r2SCAN+rVV10 gives Ba3Ge4As6 (P21/m) a mean Bader charge on barium atoms of 1.37 e, a mean Bader charge on germanium atoms of 0.35 e and a mean Bader charge on arsenic atoms of -0.92 e.
DFT-r2SCAN gives ZnB₉N (R3̄m) a mean Bader charge on zinc atoms of 1.08 e, a mean Bader charge on boron atoms of 0.11 e and a mean Bader charge on nitrogen atoms of -2.11 e.
r2SCAN+U gives Ra₂CoMoO₆ (Fm3̄m) a mean Bader charge on radium atoms of 1.64 e, a mean Bader charge on cobalt atoms of 1.43 e, a mean Bader charge on molybdenum atoms of 2.84 e and a mean Bader charge on oxygen atoms of -1.26 e.
DFT-r2SCAN gives Cu$_2$AsSeS$_2$ (No. 36) a mean Bader charge on copper atoms of 0.57 e, a mean Bader charge on arsenic atoms of 0.71 e, a mean Bader charge on selenium atoms of -0.47 e and a mean Bader charge on sulfur atoms of -0.69 e.
r2SCAN+U gives VRbCs$_2$OF$_5$ (No. 107) a mean Bader charge on cesium atoms of 0.92 e, a mean Bader charge on rubidium atoms of 0.90 e, a mean Bader charge on vanadium atoms of 2.28 e, a mean Bader charge on oxygen atoms of -1.01 e and a mean Bader charge on fluorine atoms of -0.80 e.
DFT-r2SCAN gives Ag2Au4Ga3 (Cmce) a mean Bader charge on silver atoms of 0.21 e, a mean Bader charge on gold atoms of -0.59 e and a mean Bader charge on gallium atoms of 0.65 e.
r2SCAN+rVV10 predicts that Dy$_4$Po$_3$S$_4$ (No. 12) has a mean Bader charge on dysprosium atoms of 1.88 e, a mean Bader charge on polonium atoms of -0.77 e and a mean Bader charge on sulfur atoms of -1.31 e.
DFT-r2SCAN predicts that V$_2$Ti$_4$Ge$_3$C$_3$ (No. 15) has a mean Bader charge on titanium atoms of 1.53 e, a mean Bader charge on vanadium atoms of 1.27 e, a mean Bader charge on germanium atoms of -0.95 e and a mean Bader charge on carbon atoms of -1.93 e.
DFT-r2SCAN predicts that Mo$_6$ZrAl$_2$Cs$_2$O$_{24}$ (No. 2) has a mean Bader charge on cesium atoms of 0.93 e, a mean Bader charge on aluminum atoms of 2.62 e, a mean Bader charge on zirconium atoms of 2.76 e, a mean Bader charge on molybdenum atoms of 2.76 e and a mean Bader charge on oxygen atoms of -1.10 e.
DFT-r2SCAN gives Sc4RhCu2Zn (R-3m) a mean Bader charge on scandium atoms of 1.51 e, a mean Bader charge on rhodium atoms of -2.11 e, a mean Bader charge on copper atoms of -1.30 e and a mean Bader charge on zinc atoms of -1.32 e.
DFT-r2SCAN predicts that tantalum niobium beryllium boride (TaNbBeB) (No. 38) has a mean Bader charge on tantalum atoms of 0.92 e, a mean Bader charge on niobium atoms of 0.75 e, a mean Bader charge on beryllium atoms of 0.63 e and a mean Bader charge on boron atoms of -2.31 e.
DFT-r2SCAN gives indium arsenide (InAs$_3$) (No. 166) a mean Bader charge on indium atoms of 0.81 e and a mean Bader charge on arsenic atoms of -0.27 e.